Gd2O2(CO3) in Pnma by r2SCAN -> shear modulus G 58 GPa, E 152 GPa
In8Ga16PN23 in Pm, (13-1) facet by r2SCAN -> surface energy 1.6 J/m²
HfVO3 in R-3, (10-14) facet by r2SCAN+U -> surface energy 1.3 J/m²
Hf2CuBi2 in I4/mmm by r2SCAN+rVV10 -> bulk elastic modulus 51 GPa
GdTa3O9 in P21/m by r2SCAN -> bulk elastic modulus 148 GPa
B2 RuGa by r2SCAN+rVV10 -> calculated energy gap 0.0 eV
CdGa2P4H4 in I-4 by HSE06 -> enthalpy of formation -0.2 eV/atom
WReAlSi3 in Amm2 by r2SCAN -> density 9.91 g/cm³, ΔE vs. competing phases 41 meV/atom, E_coh 5.89 eV/atom, DOS at EF 0.06 per eV per atom
NaCu4Rh8O16 in P-6m2 by r2SCAN -> volume 13 Å³/atom
Zr6Ru6OsAl in R-3, (10-11) surface by r2SCAN -> workfunction 3.8 eV
NbRh4Ga3 in C2/m by r2SCAN -> density 10.39 g/cm³, E_coh 5.22 eV/atom, DOS at EF 0.478 per eV per atom
ordered Mg0.5Hg0.5SiO3 in C2/c by r2SCAN -> total magnetic moment per atom 0.0 μ_B/atom
Cu2AlBTe4 in I-4 by HSE06 -> total magnetic moment per atom 0.0 μ_B/atom
Cu11Se6 in P-1 by r2SCAN -> density 6.30 g/cm³, ΔE vs. competing phases 14 meV/atom, E_coh 3.57 eV/atom, DOS at EF 0.29 per eV per atom
LiGdSi2N4 in Pc, (10-1) facet by r2SCAN -> surface energy 1.8 J/m²
TiWO5 in C2, (100) surface, on: anion by r2SCAN+U -> energy of adsorption Ead of H bound to an anion -1.05 eV
CsBe4P3 in P4/mmm by r2SCAN -> enthalpy of formation -0.5 eV/atom
HfNi3 in P63/mmc, (0001) facet, no spin by r2SCAN -> surface energy 2.3 J/m²
TaNb2O4(PO4)2F in P21/c by r2SCAN+rVV10 -> density 4.13 g/cm³, ΔE vs. competing phases 26 meV/atom, E_coh 6.39 eV/atom
K8Sr8PbSn7HCl38F in P1 by r2SCAN+rVV10 -> bulk elastic modulus 28 GPa
Zr3O3N2 in P-1, (011) facet by r2SCAN -> ionization potential (IP) 5.7 eV
CuBe2GaTe4 in Pmn21 by r2SCAN+rVV10 -> volume 25 Å³/atom
Ba2MgH6 in P-3m1 by HSE06 -> calculated energy gap 3.6 eV
AlV3O6 in R-3 by HSE06 -> calculated energy gap 3.1 eV